Calculated properties

[r²SCAN+rVV10] Cs₂TlLaO₄ (space group I4̄, No. 82): mean Bader effective charge QB of Cs = 0.82 e, mean Bader effective charge QB of Tl = 1.40 e, mean Bader effective charge QB of La = 2.02 e, mean Bader effective charge QB of O = -1.27 e
[r²SCAN+rVV10 shifted to the HSE06 gap] FrLi₂As (space group Pmmn, No. 59): refractive index n along [100] at λ = 589 nm = 2.76, real part of the refractive index for E ∥ b at 589 nm = 2.86, c-axis refractive index at 589 nm = 3.13